Ru self-diffusion along the (10-11)[1-210] symmetric tilt grain boundary in hcp Ru / GGA-PBEsol (remark: the same calculation in r2SCAN missed its lab check) / V_Ru formation energy 2.15 eV / energy of formation of a Ru self-interstitial 5.86 eV
Ru self-diffusion along the coincidence interface of Ru(0001) with Si-terminated 3C-SiC(111), matched at 4:3 surface cells, rotated by 30°, SiC strained by 1.4% and 1.4% / GGA-PBEsol (remark: the same calculation in r2SCAN missed its lab check; an idealized interface) / V_Ru formation energy 2.09 eV / energy of formation of a Ru self-interstitial 3.22 eV